Computed values

| formula | symmetry | method | result |
|---|---|---|---|
| GeSSe | P3m1 | MACE-MPA-0+D3(BJ) (machine-learned potential) | bulk elastic modulus 44 GPa |
| V2Pd2AgSb4 | I4/mmm | PBE | unit-cell edge length a 4.286 Å; c 42.38 Å |